| Crystal | Symmetry | System | Theory | Defect formation enthalpy ΔHf [eV] |
|---|---|---|---|---|
| Mg6CrMnO8 | P4/mmm | neutral Mg vacancy (site 1 of 3), 32-atom cell, from the pure elements | PBEsol | 1.51 |